Crystal  Space group  Method  Enthalpy of formation [eV/atom]
orthorhombic YFeO3  Pnma  r2SCAN+U  -2.9